Calculated properties

DFT-HSE06 gives barium titanium tin oxide (Ba2TiSnO6) (P4/mmm, No. 123) (+1.5% (001) biaxial strain) a calculated smallest direct gap of 3.816 eV.
SCAN predicts that Cs2AgSbCl6 (P4/mmm) has a calculated VBM–CBM gap of 0.00 eV.
RPBE predicts that AgLi (P4/mmm) has an electronic DOS in a window of about ±0.2 eV centered on the Fermi energy of 0.298 states/eV per atom and a ⟨vF⟩ of 9.728 10⁵ m/s.
DFT-PBEsol gives full-Heusler VMn2Al (remark: doubtful) an elastic modulus C12 of 152.0 GPa, an elastic modulus C44 of 132.4 GPa, a largest atomic spin magnetic moment of 1.288 Bohr magnetons, a Poisson's ratio from the Hill-averaged bulk and shear moduli of 0.275, a polycrystalline P-wave velocity of 7.331 km/s and a polycrystalline transverse sound velocity of 4.085 km/s. Measurements on it find an ordered moment of 1.5 μB (L21, for Mn, 298 K, neutron powder diffraction).
DFT-PBEsol predicts that lanthanum hexaboride (Pm-3m, No. 221) (at a pressure of 10 GPa) has a lowest ω_opt(Γ) (< 0 if imaginary) of 208.2 cm⁻¹.
HSE06@PBE predicts that barium hafnium lead oxide (Ba2HfPbO6) (P4/mmm, No. 123) (remark: doubtful: the step to a band edge, which was taken from another method's bands, may not hold here) has a calculated VBM–CBM gap of 1.95 eV.
DFT-PBE gives SnSiO4 (F-43m, No. 216) an electron band mass of 0.48 m₀.
DFT-PBEsol predicts that SnSiC2 (P3m1, No. 156) has an elastic modulus C13 of 61.74 GPa, an elastic modulus C33 of 421.0 GPa, an elastic modulus C44 of 92.40 GPa, a Poisson's ratio from the Hill-averaged bulk and shear moduli of 0.220, a hardness (Vickers, empirical estimate) of 17.71 GPa and a polycrystalline P-wave velocity of 7.745 km/s.